formula & space group & case & functional & remark & formation energy [eV] \\
\hline
triclinic As$_{2}$PS$_{3}$Y$_{6}$ & #2 & Va$_{\mathrm{Y}}^{0}$ center (next to 3 As and 3 S), 36-atom cell, μ$_{i}$ = μ$_{i}$(pure element) & HSE & doubtful: it includes the strain energy of another functional's geometry & 2.69 \\
tetragonal GaGeRu$_{4}$Zn$_{2}$ & #123 & Va$_{\mathrm{Ge}}^{0}$ center, 32-atom cell, μ$_{i}$ = μ$_{i}$(pure element) & HSE & doubtful: it includes the strain energy of another functional's geometry & 5.23 \\
orthorhombic AlNi$_{4}$Y & #65 & Al$_{\mathrm{Y}}^{0}$ center, 36-atom cell, μ$_{i}$ = μ$_{i}$(pure element) & GGA-PBEsol & - & 1.71 \\
monoclinic Ga$_{2}$Se$_{2}$Te & #9 & Te$_{\mathrm{Ga}}^{0}$ center (next to 3 Se and 1 Te), 40-atom cell, μ$_{i}$ = μ$_{i}$(pure element) & PET-OMat-S (machine-learned potential) & - & 2.37 \\
CdHgZn2Se4 & Pmm2 & neutral Cd vacancy, 32-atom cell, from the pure elements & r²SCAN & - & 3.44 \\
tetragonal W$_{2}$B (ditungsten boride) & #140 & Va$_{\mathrm{B}}^{0}$ center, 24-atom host supercell, W-rich regime & r²SCAN & - & 1.18 \\
MoFeRh14 & P4/mmm & neutral Fe-on-Rh antisite (site 4 of 5), 32-atom cell, from the pure elements & DFT-LDA & doubtful: it includes the strain energy of another functional's geometry & 0.41 \\
orthorhombic Fe$_{3}$Ni$_{4}$Pd & #51 & Pd$_{\mathrm{Fe}}^{0}$ center (site 1 of 3), 32-atom cell, μ$_{i}$ = μ$_{i}$(pure element) & r²SCAN & - & 0.41 \\
orthorhombic CsF$_{7}$Y$_{2}$ & #65 & Va$_{\mathrm{F}}^{0}$ center (site 3 of 3), 40-atom cell, μ$_{i}$ = μ$_{i}$(pure element) & GGA-PBEsol & - & 6.44 \\
LaNi2Al3 & P6/mmm & neutral Ni vacancy, 54-atom cell, from the pure elements & GGA-PBEsol & - & 1.36 \\
hexagonal AlAu$_{5}$ & #189 & Va$_{\mathrm{Al}}^{0}$ center, 36-atom host supercell, Au-rich regime & GGA-PBEsol & - & 0.64 \\
MgCdZn2O4 & P2/m & neutral Mg vacancy, 32-atom cell, from the pure elements & GGA-PBEsol & - & 6.08 \\
tetragonal SnTa$_{3}$ & #123 & Sn$_{\mathrm{Ta}}^{0}$ center (site 2 of 2), 32-atom host supercell, Ta-rich regime & GGA-PBEsol & - & 0.74 \\
tetragonal Fe$_{3}$O$_{12}$RuSr$_{4}$ & #123 & O$_{\mathrm{i}}^{0}$ center, 40-atom cell, μ$_{i}$ = μ$_{i}$(pure element) & optPBE-vdW & doubtful: it includes the strain energy of another functional's geometry & 3.08 \\
Co2GdGe2 & I4/mmm & neutral Co monovacancy, supercell size: 30 atoms, reference: pure elements & GGA-PBEsol & - & 0.99 \\
trigonal Pt$_{2}$S$_{2}$Se$_{4}$Sn & #156 & Va$_{\mathrm{S}}^{0}$ center (next to 3 Sn), 36-atom cell, μ$_{i}$ = μ$_{i}$(pure element) & HSE06+D3(BJ) & doubtful: it includes the strain energy of another functional's geometry & 2.16 \\
tetragonal InNb$_{2}$Ru$_{3}$ & #123 & Nb$_{\mathrm{In}}^{0}$ center, 24-atom cell, μ$_{i}$ = μ$_{i}$(pure element) & PET-OMAD-S (machine-learned potential) & - & 0.46 \\
tetragonal Pd$_{2}$ZnZr$_{3}$ & #99 & Va$_{\mathrm{Zn}}^{0}$ center, 24-atom cell, μ$_{i}$ = μ$_{i}$(pure element) & r2SCAN-L & doubtful: it includes the strain energy of another functional's geometry & 1.51 \\
Sc5Pd2As & Fmmm & neutral As-on-Pd antisite, 32-atom cell, from the pure elements & r2SCAN+SOC & doubtful: it includes the strain energy of another functional's geometry & -0.93 \\
hexagonal GeSn & #187 & Cu$_{\mathrm{i}}^{0}$ center, 36-atom host supercell, Ge-rich regime & MS1 & doubtful: it includes the strain energy of another functional's geometry & 1.15 \\
monoclinic Sb$_{2}$SnZr$_{5}$ & #15 & Va$_{\mathrm{Zr}}^{0}$ center (site 1 of 3), 32-atom cell, μ$_{i}$ = μ$_{i}$(pure element) & HSE & doubtful: it includes the strain energy of another functional's geometry & 1.85 \\
monoclinic Cd$_{6}$S$_{5}$Se & #5 & Va$_{\mathrm{S}}^{0}$ center (site 1 of 3), 36-atom cell, μ$_{i}$ = μ$_{i}$(pure element) & SG4 & doubtful: it includes the strain energy of another functional's geometry & 2.70 \\
orthorhombic OTi$_{3}$Zn & #63 & Va$_{\mathrm{Zn}}^{0}$ center, 30-atom cell, μ$_{i}$ = μ$_{i}$(pure element) & MACE-MPA-0 (machine-learned potential) & - & 1.79 \\
monoclinic AsBa$_{2}$BiHg & #9 & H$_{\mathrm{i}}^{0}$ center, 30-atom cell, μ$_{i}$ = μ$_{i}$(pure element) & GGA-PBEsol & - & 0.61 \\